* monoclinic ordered RbKAgAs₀.₅P₀.₅ (Pm, no. 6): DFT (LDA) mixing energy relative to RbKAgP and RbKAgAs in the P21/m structure 0.611 meV atom⁻¹